Simulation summary

Q: What does r2SCAN meta-GGA give for an O atom (bonded to 2 In and 2 Ga; 3.12 Å from the defect) at an O vacancy (charge 0; the missing O was bonded to 2 Ga and 1 Zn; nearest metals Ga at 1.4 Å, Ga at 1.6 Å, Zn at 2.2 Å, Ga at 3.3 Å and In at 3.3 Å) in low-density a-InGaZnO$_4$ (ρ = 5.24 g/cm³) (remark: not checked against measurements; a learned potential made the glass; with the core hole its sign may differ)?
A: The O 1s XPS binding energy shift (initial-state approximation) referenced to the mean of all O sites in the defect-free film is 0.25 eV and the O 1s binding energy shift without final-state effects, relative to the same atom in the absence of the defect is -0.16 eV.

Q: What does LAK give for Lu2Au2In (P4/mbm) (r2SCAN structure)?
A: The G/A (ballistic) across (001) is 0.644 ×10¹⁵ S/m², the G/A (ballistic) across (100) is 0.301 ×10¹⁵ S/m², the G/A (ballistic) across (110) is 0.291 ×10¹⁵ S/m², the G/A (ballistic) across (101) is 0.616 ×10¹⁵ S/m² and the G/A (ballistic) across (111) is 0.594 ×10¹⁵ S/m².

Task: estimate the transition-state theory on rev-vdW-DF2//r2SCAN+rVV10 result for MoCl5 adsorbed on a full inhibitor layer of acetylacetone (enol) (bound by Hacac + OH* → C5H7O2* + H2O; 3.1 per nm²) on a-Ta$_2$O$_5$ (4.7 OH/nm²) (1.27 nm² slab cell, gas phase at 10 Pa) (remark: not checked against measurements; one patch of a glass that a learned potential made; the slab has a lower form; with estimated vibrations).
Answer: log10 of the equilibrium fractional coverage by the intact molecule at 400 °C, ignoring reactions -7.5

Q: What does r2SCAN meta-GGA give for Pd$_{\mathrm{Hf}}$ in monoclinic hafnium oxide (total spin moment of 1 μB in the -1 charge state and 0 μB in the -2 charge state, with a metastable structure in the -2 charge state) (remark: a lower electronic state was found; such values missed their lab check)?
A: The photoluminescence linewidth at 0 K for recombination of a conduction-band electron with the defect in charge state -1 is 0.49 eV.

Q: What does r2SCAN meta-GGA give for the (F$_{\mathrm{O}}$–Zr$_{\mathrm{Si}}$) defect complex in alpha-quartz silica (charge +1, atom: O with 1 Si at 1.62 Å and 1 Zr at 1.90 Å, 1.9 Å from the defect)?
A: The net Bader charge on O in the ground state is -1.40 e and the O Bader charge variation ΔQ with respect to the perfect lattice is 0.22 e.

Task: estimate the DFT (PBEsol) result for a single Co adatom on 1 ML pseudomorphic Co/Cu(100) (remark: the added element's arrangement is assumed).
Answer: d$_{TS}$(ad–Co), shortest, lowest-barrier hop 2.12 Å, height above the topmost atom of the clean surface at the saddle point of the lowest-barrier hop 1.45 Å, Bader charge at the saddle point of the lowest-barrier hop 0.08 e and absolute Hirshfeld spin moment of the adatom at the saddle point of the easiest hop 2.10 μ_B

Task: estimate the r2SCAN+rVV10 result for the etch step *Ag + *Br → AgBr(g) (the Ag is an adatom, and takes Br from the terrace) on Ag(111) with 0.9 Br/nm² on the terrace (simulation cell with a 1.15 nm² cross-section parallel to the surface) (remark: the saddle may be that of another motion).
Answer: zero-point correction to the activation barrier 0.00 eV

Task: estimate the r2SCAN-D4//ωB97X-D3(BJ) result for the gas-phase ion-pair formation e⁻ + NHiPr → (CH3)2CNH⁺ + H⁻ + e⁻ (parent molecule: isopropylaminyl radical) (remark: not checked against measurements).
Answer: thermodynamic threshold (T = 0 K) 9.21 eV